Relaxed structures from a DFT study of Si(OEt)4 adsorbed on hydroxylated monoclinic HfO2(001), with 7.6 bridging OH per nm²

They can include metastable forms and reference structures, such as a clean host or a free molecule. Learned potentials proposed many of the starting structures, and made any amorphous part.

A slab (C8H36Hf32O76Si), relaxed in r2SCAN+rVV10 with the first 36 atoms held:
153
Lattice="10.179 0 0 0 10.3684 0 0 0 35" pbc="T T F"
H 3.292 1.962 5
H 8.381 1.962 5.001
H 3.289 7.146 5
H 8.379 7.145 5
O 3.831 1.323 5.473
O 8.92 1.323 5.473
O 3.829 6.508 5.472
O 8.919 6.507 5.472
H 0.565 0.193 5.641
H 5.654 0.192 5.641
H 0.564 5.377 5.64
H 5.653 5.374 5.643
O 4.339 3.885 5.775
O 9.429 3.885 5.775
O 4.34 9.069 5.774
O 9.429 9.069 5.774
O 1.188 0.791 6.1
O 6.277 0.791 6.099
O 1.187 5.975 6.099
O 6.276 5.973 6.1
Hf 2.993 4.966 6.691
Hf 8.083 4.966 6.691
Hf 2.994 10.15 6.691
Hf 8.083 10.15 6.691
Hf 5.069 2.405 6.925
Hf 10.159 2.406 6.925
Hf 5.069 7.59 6.924
Hf 10.158 7.59 6.924
O 1.733 3.438 7.218
O 6.823 3.437 7.218
O 1.733 8.621 7.218
O 6.823 8.621 7.218
O 3.591 1.225 8.029
O 8.681 1.225 8.029
O 3.591 6.409 8.028
O 8.681 6.409 8.028
O 4.038 3.887 8.312
O 9.12 3.888 8.319
O 4.035 9.069 8.306
O 9.123 9.071 8.306
O 0.814 1.649 8.836
O 5.906 1.642 8.827
O 0.809 6.832 8.841
O 5.909 6.822 8.834
Hf 2.464 2.774 9.201
Hf 7.546 2.776 9.206
Hf 2.463 7.954 9.197
Hf 7.556 7.953 9.202
Hf 4.696 0.217 9.647
Hf 9.788 0.218 9.649
Hf 4.711 5.398 9.66
Hf 9.787 5.402 9.663
O 1.301 4.268 9.934
O 1.3 9.45 9.932
O 6.382 9.434 9.939
O 6.393 4.259 9.968
O 3.128 1.326 10.595
O 8.217 1.33 10.591
O 3.137 6.51 10.594
O 8.21 6.511 10.628
O 3.627 3.837 10.874
O 8.711 3.847 10.897
O 3.618 9.024 10.867
O 8.711 9.016 10.858
O 0.348 0.893 11.534
O 5.462 0.914 11.503
O 0.357 6.075 11.538
O 5.461 6.092 11.544
Hf 2.058 4.941 11.813
Hf 2.044 10.13 11.809
Hf 7.154 10.143 11.793
Hf 7.156 4.952 11.861
Hf 4.294 2.386 12.266
Hf 9.381 2.411 12.278
Hf 4.268 7.577 12.258
Hf 9.365 7.571 12.281
O 0.89 3.476 12.59
O 5.967 3.498 12.623
O 0.851 8.675 12.6
O 5.923 8.723 12.631
O 2.709 1.274 13.161
O 7.808 1.28 13.159
O 2.701 6.456 13.157
O 7.773 6.476 13.262
O 3.184 3.939 13.439
O 3.155 9.123 13.425
O 8.254 9.139 13.389
O 8.296 3.965 13.496
O 5.029 1.683 14.213
O 4.967 6.955 14.246
O 10.095 1.763 14.258
O 10.075 6.943 14.253
Hf 1.686 2.747 14.517
Hf 6.773 2.747 14.526
Hf 1.666 7.944 14.529
Hf 6.72 7.987 14.489
Hf 3.744 0.198 14.777
Hf 8.849 0.203 14.757
Hf 3.743 5.398 14.784
Hf 8.853 5.439 14.914
O 0.469 4.368 15.244
O 5.47 4.245 15.262
O 0.527 9.628 15.278
O 5.556 9.585 15.367
O 2.421 1.295 15.716
O 7.508 1.27 15.718
H 1.079 4.97 15.717
O 2.36 6.462 15.688
H 6.205 10.237 15.715
H 1.142 10.255 15.715
O 7.26 6.444 15.8
O 8.065 8.957 15.827
O 7.884 3.843 16.043
O 2.854 3.868 16.02
O 2.931 9.007 15.989
H 5.789 4.671 16.1
H 3.416 3.193 16.412
H 3.487 8.357 16.428
H 8.422 3.21 16.526
H 7.916 8.739 16.774
O 9.142 6.044 17.026
O 5.766 5.662 17.445
H 0.544 8.155 17.426
H 0.937 5.655 17.453
Si 7.41 6.219 17.521
H 3.16 6.18 17.849
C 0.073 6.109 17.939
O 7.332 7.804 18.019
H 4.609 4.187 18.28
C 0.383 7.541 18.314
H 5.223 9.396 18.405
C 4.961 5.196 18.529
H 6.726 10.312 18.564
H 7.079 3.511 18.695
H 8.828 3.739 18.667
C 3.776 6.112 18.747
H 10.011 5.526 18.828
H 1.291 7.577 18.919
H 9.745 7.978 18.888
O 7.728 5.459 18.991
H 4.106 7.118 19.019
C 6.089 9.568 19.049
C 7.901 4.071 19.163
C 6.85 8.278 19.271
H 5.562 5.126 19.437
H 3.151 5.729 19.559
H 6.215 7.52 19.737
H 7.703 8.438 19.94
H 5.741 9.977 20
C 7.977 3.758 20.642
H 8.128 2.688 20.802
H 7.056 4.057 21.145
H 8.806 4.299 21.103

A slab (C8H36Hf32O76Si), relaxed in r2SCAN+rVV10 with the first 36 atoms held:
153
Lattice="10.179 0 0 0 10.3684 0 0 0 35" pbc="T T F"
H 3.292 1.962 5
H 8.381 1.962 5.001
H 3.289 7.146 5
H 8.379 7.145 5
O 3.831 1.323 5.473
O 8.92 1.323 5.473
O 3.829 6.508 5.472
O 8.919 6.507 5.472
H 0.565 0.193 5.641
H 5.654 0.192 5.641
H 0.564 5.377 5.64
H 5.653 5.374 5.643
O 4.339 3.885 5.775
O 9.429 3.885 5.775
O 4.34 9.069 5.774
O 9.429 9.069 5.774
O 1.188 0.791 6.1
O 6.277 0.791 6.099
O 1.187 5.975 6.099
O 6.276 5.973 6.1
Hf 2.993 4.966 6.691
Hf 8.083 4.966 6.691
Hf 2.994 10.15 6.691
Hf 8.083 10.15 6.691
Hf 5.069 2.405 6.925
Hf 10.159 2.406 6.925
Hf 5.069 7.59 6.924
Hf 10.158 7.59 6.924
O 1.733 3.438 7.218
O 6.823 3.437 7.218
O 1.733 8.621 7.218
O 6.823 8.621 7.218
O 3.591 1.225 8.029
O 8.681 1.225 8.029
O 3.591 6.409 8.028
O 8.681 6.409 8.028
O 4.039 3.887 8.309
O 9.123 3.891 8.314
O 4.036 9.071 8.306
O 9.123 9.07 8.307
O 5.902 1.647 8.836
O 0.811 1.652 8.84
O 0.806 6.837 8.846
O 5.905 6.829 8.839
Hf 2.463 2.776 9.2
Hf 7.549 2.777 9.203
Hf 2.466 7.952 9.196
Hf 7.556 7.953 9.204
Hf 4.696 0.216 9.649
Hf 9.789 0.214 9.65
Hf 4.712 5.395 9.659
Hf 9.786 5.403 9.663
O 1.306 4.281 9.926
O 1.303 9.447 9.93
O 6.388 9.443 9.935
O 6.399 4.266 9.956
O 3.129 1.326 10.592
O 8.215 1.327 10.591
O 3.132 6.508 10.6
O 8.208 6.512 10.628
O 3.628 3.837 10.865
O 8.715 3.842 10.876
O 3.62 9.017 10.862
O 8.712 9.013 10.866
O 0.346 0.875 11.532
O 5.449 0.894 11.526
O 5.452 6.073 11.549
O 0.342 6.066 11.561
Hf 2.053 4.94 11.813
Hf 2.048 10.126 11.804
Hf 7.15 10.137 11.796
Hf 7.168 4.957 11.852
Hf 4.297 2.401 12.258
Hf 9.382 2.406 12.259
Hf 4.264 7.566 12.255
Hf 9.362 7.578 12.3
O 0.914 3.432 12.549
O 5.987 3.484 12.603
O 0.853 8.682 12.613
O 5.939 8.68 12.606
O 2.72 1.27 13.153
O 7.807 1.287 13.155
O 2.686 6.46 13.171
O 7.778 6.464 13.267
O 3.191 3.947 13.421
O 3.165 9.124 13.419
O 8.238 9.15 13.405
O 8.324 3.952 13.454
O 4.987 1.765 14.243
O 4.967 6.943 14.249
O 10.094 1.751 14.258
O 10.05 7.009 14.293
Hf 1.702 2.721 14.495
Hf 6.78 2.737 14.507
Hf 1.675 7.952 14.543
Hf 6.693 7.992 14.502
Hf 3.757 0.206 14.765
Hf 8.834 0.218 14.766
Hf 3.72 5.394 14.791
Hf 8.897 5.39 14.895
O 0.574 4.444 15.104
O 5.513 4.349 15.283
O 0.496 9.593 15.344
O 5.619 9.641 15.256
H 1.15 5.048 15.623
H 6.253 10.329 15.613
O 7.395 1.178 15.678
O 2.401 1.262 15.704
H 6.115 4.996 15.695
O 2.364 6.473 15.719
O 7.296 6.436 15.792
H 1.119 10.227 15.763
O 7.993 3.755 15.895
O 8.096 8.926 15.918
O 2.876 3.827 15.98
O 2.975 9.007 15.975
H 8.858 8.363 16.105
H 3.54 8.352 16.399
H 3.421 3.203 16.465
H 7.743 3.889 16.829
O 9.186 5.954 16.99
H 0.1 3.427 17.321
Si 7.443 6.524 17.502
O 5.855 7.182 17.521
H 0.964 5.81 17.592
H 4.825 9.771 17.702
H 5.117 3.297 17.995
C 10.157 5.502 17.954
H 4.432 4.934 18.066
O 7.173 5.004 18.14
H 9.971 8.103 18.063
C 10.137 4.009 18.23
H 8.817 9.415 18.312
H 6.462 9.658 18.36
C 5.421 9.378 18.525
C 4.943 4.161 18.642
O 8.058 7.542 18.644
C 5.292 7.869 18.633
H 9.203 3.704 18.7
H 4.232 7.584 18.689
C 9.143 8.444 18.701
H 0.781 3.776 18.91
H 9.96 6.038 18.884
C 6.26 4.674 19.182
H 5.07 9.845 19.448
H 4.291 3.85 19.461
H 5.766 7.549 19.565
H 6.745 3.901 19.788
H 6.101 5.538 19.832
C 9.608 8.59 20.133
H 0.249 9.309 20.191
H 9.955 7.636 20.534
H 8.789 8.945 20.76

A slab (C8H36Hf32O76Si), relaxed in r2SCAN+rVV10 with the first 36 atoms held:
153
Lattice="10.179 0 0 0 10.3684 0 0 0 35" pbc="T T F"
H 3.292 1.962 5
H 8.381 1.962 5.001
H 3.289 7.146 5
H 8.379 7.145 5
O 3.831 1.323 5.473
O 8.92 1.323 5.473
O 3.829 6.508 5.472
O 8.919 6.507 5.472
H 0.565 0.193 5.641
H 5.654 0.192 5.641
H 0.564 5.377 5.64
H 5.653 5.374 5.643
O 4.339 3.885 5.775
O 9.429 3.885 5.775
O 4.34 9.069 5.774
O 9.429 9.069 5.774
O 1.188 0.791 6.1
O 6.277 0.791 6.099
O 1.187 5.975 6.099
O 6.276 5.973 6.1
Hf 2.993 4.966 6.691
Hf 8.083 4.966 6.691
Hf 2.994 10.15 6.691
Hf 8.083 10.15 6.691
Hf 5.069 2.405 6.925
Hf 10.159 2.406 6.925
Hf 5.069 7.59 6.924
Hf 10.158 7.59 6.924
O 1.733 3.438 7.218
O 6.823 3.437 7.218
O 1.733 8.621 7.218
O 6.823 8.621 7.218
O 3.591 1.225 8.029
O 8.681 1.225 8.029
O 3.591 6.409 8.028
O 8.681 6.409 8.028
O 4.034 3.887 8.313
O 9.123 3.887 8.313
O 4.034 9.072 8.311
O 9.125 9.072 8.309
O 0.815 1.644 8.837
O 5.902 1.646 8.837
O 0.814 6.828 8.835
O 5.903 6.829 8.837
Hf 2.464 2.771 9.204
Hf 7.552 2.77 9.203
Hf 2.462 7.957 9.202
Hf 7.553 7.956 9.201
Hf 4.698 0.217 9.656
Hf 9.789 0.217 9.656
Hf 4.7 5.401 9.655
Hf 9.789 5.402 9.655
O 1.3 4.258 9.946
O 6.389 4.259 9.946
O 1.298 9.445 9.947
O 6.39 9.45 9.939
O 3.128 1.327 10.602
O 8.219 1.327 10.598
O 3.13 6.511 10.595
O 8.218 6.509 10.595
O 3.625 3.835 10.881
O 8.712 3.839 10.881
O 3.621 9.024 10.873
O 8.714 9.021 10.868
O 0.358 0.902 11.541
O 5.447 0.897 11.541
O 0.363 6.084 11.53
O 5.446 6.078 11.536
Hf 2.057 4.948 11.818
Hf 7.143 4.947 11.819
Hf 2.057 10.135 11.823
Hf 7.147 10.132 11.813
Hf 4.287 2.397 12.281
Hf 9.379 2.404 12.277
Hf 4.283 7.583 12.267
Hf 9.381 7.583 12.268
O 0.863 3.51 12.626
O 5.959 3.493 12.624
O 0.866 8.685 12.619
O 5.962 8.673 12.6
O 2.71 1.284 13.182
O 7.8 1.281 13.173
O 2.705 6.467 13.166
O 7.804 6.467 13.165
O 3.174 3.948 13.444
O 3.173 9.138 13.434
O 8.273 9.13 13.42
O 8.263 3.953 13.451
O 5 1.763 14.293
O 10.081 1.782 14.278
O 4.982 6.949 14.256
O 10.078 6.947 14.273
Hf 6.769 2.763 14.549
Hf 1.677 7.948 14.544
Hf 6.765 7.935 14.515
Hf 1.673 2.772 14.552
Hf 3.735 0.208 14.807
Hf 8.846 0.205 14.772
Hf 3.742 5.405 14.784
Hf 8.824 5.409 14.798
O 0.474 4.407 15.347
O 5.579 4.414 15.311
O 0.512 9.622 15.299
O 5.571 9.584 15.279
O 2.385 1.306 15.731
O 7.513 1.295 15.727
H 1.105 5.057 15.73
H 6.213 5.091 15.657
O 2.345 6.442 15.701
O 7.389 6.413 15.695
H 1.132 10.245 15.735
H 6.192 10.223 15.682
O 8.039 8.988 15.891
O 8.021 3.847 16.025
O 2.931 3.859 16.013
O 2.931 9.007 15.976
H 3.482 3.185 16.421
H 8.623 3.18 16.367
H 3.458 8.466 16.583
H 7.834 8.884 16.837
H 5.14 2.106 17.036
H 9.511 7.484 17.361
H 4.739 5.697 17.478
H 2.361 6.308 18.015
O 4.625 7.689 17.978
H 7.022 0.909 18.082
C 5.292 2.173 18.117
H 7.472 6.337 18.183
O 5.289 10.157 18.247
H 5.862 3.085 18.309
C 4.472 6.305 18.352
C 9.383 7.277 18.426
O 7.237 8.378 18.439
C 6.053 0.958 18.585
H 4.316 2.24 18.601
H 9.903 6.346 18.664
C 3.06 6.016 18.799
C 7.919 7.144 18.769
Si 5.665 8.672 18.768
H 2.944 4.944 18.974
H 9.851 8.087 18.989
H 5.19 6.051 19.14
H 6.217 0.989 19.669
H 2.826 6.548 19.722
H 7.778 6.95 19.836
O 5.519 8.485 20.379
H 3.447 8.706 20.36
H 4.4 0.509 21.083
C 4.286 8.726 21.066
H 4.146 7.902 21.771
C 4.327 10.051 21.792
H 3.418 10.187 22.38
H 5.185 10.091 22.465

The free adsorbate (C8H20O4Si), relaxed in r2SCAN+rVV10:
33
C8H20O4Si
Si 0.163 -0.349 -0.517
C -0.342 3.13 1.221
C -0.811 1.712 0.989
O -0.191 1.202 -0.189
H -0.582 3.757 0.362
H 0.737 3.154 1.374
H -0.826 3.55 2.105
H -1.899 1.688 0.855
H -0.563 1.075 1.843
C 0.615 -2.782 2.567
C 0.68 -2.43 1.1
O 0.425 -1.034 0.944
H 0.816 -3.844 2.713
H 1.352 -2.208 3.13
H -0.374 -2.558 2.97
H 1.668 -2.665 0.688
H -0.059 -3.006 0.53
C -3.216 -0.209 -1.507
C -2.328 -1.23 -0.827
O -0.995 -1.15 -1.327
H -2.856 0.802 -1.312
H -3.215 -0.369 -2.585
H -4.242 -0.292 -1.143
H -2.34 -1.089 0.262
H -2.686 -2.244 -1.026
C 2.688 1.586 -2.051
C 2.643 0.313 -1.236
O 1.443 -0.415 -1.504
H 1.86 2.24 -1.778
H 3.626 2.116 -1.876
H 2.612 1.356 -3.115
H 3.477 -0.344 -1.495
H 2.721 0.539 -0.165
